Simulation summary

Task: estimate the PBEsol result for the (110) facet of Mg2SSe (I-42d) (8.2 Å film).
Answer: ionization energy 6.30 eV

Task: estimate the HSEsol result for the (001) surface of Hf3N4 (C2/m) (10.8 Å film).
Answer: ionization energy 5.93 eV

Q: What does HSE12s give for the (10-10) facet of ScAg2InO4 (P-3m1) (11.2 Å film)?
A: The ionization energy is 6.21 eV.

Task: estimate the HISS+SOC result for the (11-20) facet of CsBr3 (R-3m) (9.6 Å film).
Answer: ionization energy 7.29 eV

Q: What does PBEsol give for a (11-20) film of Ba4CaTe5 (about 10 Å thick ({110} on the underlying cubic axes), with Pb for the outermost Ba)?
A: The ionization energy is 5.04 eV.

Q: What does r2SCAN give for the (100) facet of TeSe (P2_12_12_1) (9.5 Å film)?
A: The ionization energy is 5.02 eV.

Task: estimate the LDA result for the (100) surface of CsAgCl2 (P4/nmm) (9.9 Å film).
Answer: ionization energy 5.58 eV

Q: What does r²SCAN+SOC give for the (11-20) facet of CaCuSb (P6_3/mmc) (6.6 Å film)?
A: The ionization energy is 4.29 eV.